| formula | case | functional | remark | result |
|---|---|---|---|---|
| Al2O3 (amorphous, 7.2 surface F per nm²) | reaction Ru(dmbd)(CO)3 → Ru(dmbd)(CO)2* + CO (Ru(dmbd)(CO)3 = tricarbonyl(2,3-dimethylbutadiene)ruthenium), supercell area 1.11 nm², p_gas = 10 Pa | transition-state theory on rev-vdW-DF2//r²SCAN+rVV10 | this method missed its lab check on sticking probabilities; one patch of a glass that a learned potential made; the slab has a lower form | kB T² d ln k/dT for the reaction from the adsorbed state at 250 °C 1.52 eV; log10 of the first-order rate constant for reaction of the adsorbed species, in s⁻¹, at 250 °C -0.9; log10(k_−1/s⁻¹) for the reverse step at 250 °C 10.8; log10 of the reaction probability per impingement at T = 250 °C -10.3 |
| clean Ru(0001) | tris(tert-butoxy)(hydroxy)silane adsorbed on a full inhibitor layer of (dimethylamino)trimethylsilane (bound by SiMe3(NMe2) → SiC5H14N* + ½ H2; 1.9 per nm²), less one molecule per cell,, A = 1.57 nm² per cell | rev-vdW-DF2//r²SCAN+rVV10 | not checked against measurements | E_ads of the molecule (negative = bound) -0.89 eV |